{"compound": "reaction Sc(OH)2(g) + e⁻ → Sc(OH)⁺(g) + OH⁻(g) + e⁻", "method": "CCSD(T)//ωB97X-D3(BJ)", "remark": "not checked against measurements", "thermochemical threshold energy at 0 K [eV]": 9.92}
{"compound": "CHCHCHCHCHCH* + O* → CHCHCHCHCHC* + OH* step on the (111) surface of Rh", "method": "harmonic transition-state theory on optB88-vdW//rev-vdW-DF2", "remark": "the same calculation in rev-vdW-DF2 missed its lab check on barriers", "log10 of the forward rate constant in s⁻¹ (200 °C, per site at unit coverages)": -1.1, "log10 of the forward rate constant in s⁻¹ (300 °C, per site at unit coverages)": 1.5, "log10 of the forward rate constant in s⁻¹ (400 °C, per site at unit coverages)": 3.3, "log10 of the backward rate constant in s⁻¹ (300 °C, per site at unit coverages)": 2.3}
{"compound": "low-density amorphous InGaZnO4 (5.53 g/cm³)", "system": "O atom (bonded to 1 In and 2 Ga at 1.84 to 2.23 Å), defect-free, melt-quenched sample 1", "method": "DFT (r2SCAN)", "remark": "such values missed their lab check; a learned potential made the glass", "quadrupole coupling C_Q of ¹⁷O [MHz]": 5.12, "field-gradient asymmetry η": 0.73}
{"compound": "V_O + F near the interface of a-HfO2 on a-SiO2", "system": "0.3 Å from interface 1 on the amorphous HfO2 side", "method": "HISS", "remark": "one site in one model; not checked against measurements", "binding energy (positive if bound) relative to a free F atom (charge 0 before and after) [eV]": 4.47, "binding energy (positive if bound) relative to a free F atom (Fermi level at the CBM of amorphous HfO2) [eV]": 7.79}
{"compound": "zinc- and vanadium-codoped wurtzite AlN, with 4.17% and 2.08% of cation sites occupied, respectively", "system": "fully relaxed, single Al45Zn2VN48 SQS", "method": "DFT (PBEsol)", "remark": "the same calculation in r2SCAN+rVV10 missed its lab check", "electromechanical coupling kt² [%]": 7.3}
{"compound": "Mo (110), bare", "system": "reaction HfCl4 → HfCl4* (between the inhibitors) at a full inhibitor layer of trimethoxy(propyl)silane (bound by Si(nPr)(OMe)3 → SiC5H13O2* + CH2O* + ½ H2; 2.0 per nm²), less one molecule per cell,, slab cell with a surface area of 1.54 nm²", "method": "optB88-vdW//r2SCAN+rVV10", "remark": "not checked against measurements", "reaction energy (from the separated reactants to the adsorbed products) [eV]": -2.78}
{"compound": "free pair of neutral fluorine and barium atoms", "system": "zero of energy at infinitely separated atoms, lowest electronic state obtained", "method": "scalar-relativistic r2SCAN", "remark": "not checked against measurements", "interaction energy (0.5 Å apart) [eV]": 957.5, "interaction energy (0.6 Å apart) [eV]": 553.6, "interaction energy (0.7 Å apart) [eV]": 341.4, "interaction energy (0.8 Å apart) [eV]": 208.4, "interaction energy (0.9 Å apart) [eV]": 123.8, "interaction energy (1 Å apart) [eV]": 72.62}
{"compound": "the gas-phase dissociative ionization e⁻ + InH2(OEt) → InH2⁺ + OEt + 2 e⁻", "method": "B2GP-PLYP-D3(BJ)//ωB97X-D3(BJ)", "remark": "not checked against measurements; a structure keeps a stray imaginary mode", "thermochemical threshold energy at 0 K [eV]": 10.03}